| Crystal | Space group | System | Method | Valence band maximum below the vacuum level [eV] |
|---|---|---|---|---|
| CuMg$_{9}$O$_{10}$(30-1) surface | C2/m, No. 12 | CuMg$_{9}$O$_{10}$-terminated, with CuMg$_{9}$O$_{10}$ beneath, from the bulk band edges | r2SCAN meta-GGA | 3.7 |
| GaAlS$_{3}$(010) surface | Cc, No. 9 | GaAlS$_{3}$-terminated, with GaAlS$_{3}$ beneath, from the bulk band edges | r2SCAN meta-GGA | 6.4 |
| Ag$_{2}$ZnFeF$_{7}$(101) surface | Imma, No. 74 | terminated by 2 F, with F beneath, from the bulk band edges | r²SCAN+U | 6.5 |
| Mg$_{2}$Ge$_{3}$O$_{8}$(100) surface | C2/m, No. 12 | Mg-terminated, with 4 O beneath, from the bulk band edges | HSE06 hybrid DFT | 6.6 |